Simulation summary

LAK gives ZnGeSb (P-3m1) a DOS within ~0.2 eV of E_F of 0.155 states/eV per atom.